Computed values

We ran HSE06 on r²SCAN geometries on an In atom (bonded to 6 O; 3.19 Å from the defect) at interstitial H (charge -1; as a hydroxyl; nearest metals Zn at 2.5 Å, Ga at 2.7 Å, In at 2.7 Å, Zn at 2.7 Å and In at 2.9 Å) in amorphous phase of In-Ga-Zn-O with 3:1:1 cation stoichiometry (remark: such values missed their lab check, which had only other elements; a learned potential made the glass; it may ionize in a larger cell; metals trap two of the electrons, and in HSE06 such forms are almost never as stable as charge +1) and found that its ¹¹⁵In NQCC (C_Q) is -269 MHz.

We ran r2SCAN meta-GGA on an In atom (bonded to 4 O; 3.77 Å from the defect) at an O vacancy (charge 0; the missing O was bonded to 3 In; nearest metals In at 1.8 Å, In at 2.0 Å, In at 2.6 Å, In at 3.5 Å and In at 3.8 Å) in amorphous In2O3 (remark: such values missed their lab check, which had only other elements; a learned potential made the glass; the structure isn't a minimum in HSE06; the sign means little, as η is near 1) and found that its ¹¹⁵In NQCC (C_Q) is -117 MHz and its electric-field-gradient (EFG) asymmetry η is 0.93.